Q: What does r2SCAN meta-GGA give for the (0 1 0) facet of Ag2ZnSiO4 (Pc, no. 7) (outermost layer O, subsurface AgZnO)?
A: The γ_surf is 0.65 J m⁻².

Task: estimate the r2SCAN+rVV10 result for the (1 0 0) facet of CsPO2S (P-1, no. 2) (outermost layer O, subsurface CsS, from the bulk band edges).
Answer: E_vac − E_CBM 1.30 eV